First-principles data

compound & symmetry & case & method & result \\
\hline
Sn₃Ge₇Si₂ & Cm & - & r2SCAN & a-axis length 15.43 Å; b 4.108 Å; lattice parameter c 9.884 Å; D_calc 5.074 g/cm^3; average nearest-neighbor distance ⟨d_NN⟩ 2.489 Å; lattice angle β of the conventional cell 105.9 degrees \\
Mg₄NiPtS₈ & C2/m & uniaxial [100] strain of -0.8% & r2SCAN & E_strained − E_unstrained 0.321 meV atom⁻¹; tension-positive uniaxial stress -0.632 GPa \\